Computed values

r²SCAN+SOC gives Al$_{3}$Mo$_{2}$ in C2/m a calculated VBM–CBM gap of 0.00 eV.
PBEsol predicts that CsAu in P-6m2 has a calculated VBM–CBM gap of 1.87 eV. Experiment gives CsAu (CsCl type, Pm-3m) an optical gap of 2.6 eV (298 K).
mTASK gives PtPbZrS$_{6}$ in P3m1 (with the lattice vectors of ZrSnPtS$_{6}$) a calculated VBM–CBM gap of 0.70 eV.
HSE06 predicts that Rh$_{2}$Ir$_{2}$YCa in Imm2 has a calculated VBM–CBM gap of 0.00 eV.